Simulation summary

At the mBEEF level, rhombohedral Ag2InBiI6 in R3, rhombohedral (lattice parameters set to K2InBiI6 values) shows a hole effective mass (harmonic mean over directions) of 0.575 m_e.
According to GGA-PBEsol, orthorhombic AgSn2Se3 in Immm, orthorhombic has a mean density of states in a window of roughly ±0.2 eV centred on EF of 0.342 states/eV per atom.
According to HSE06+D3, C16H12Se2 in P21 has a calculated minimum direct band gap of 3.243 eV and a hole effective mass (harmonic mean over directions) of 3.414 m_e.
According to HSEsol, tetragonal CdPb4Se5 in I4/mmm, tetragonal has a calculated minimum direct band gap of 1.004 eV and a hole effective mass (harmonic mean over directions) of 0.220 m_e.
At the DFT-LDA level, tetragonal Mn6CoAl in P4/mmm, tetragonal (remark: doubtful) shows a mean density of states in a window of roughly ±0.2 eV centred on EF of 1.291 states/eV per atom, a spin polarization near EF of 31.43 % and a maximum site-projected spin moment of 1.704 μ_B.
According to GGA-PBEsol, tetragonal PdCu2Si in I4/mmm, tetragonal has a volume of 12.4 A^3/atom.
According to DFT-LDA, Ba2PtNiO6 in Fm-3m (remark: doubtful: it includes the strain energy of another functional's geometry) has a ΔHf of -1.83 eV/atom.
At the GGA-PBEsol level, V3HfCN3 in P4/mmm shows a total magnetic moment per atom of 0.01 μB per atom.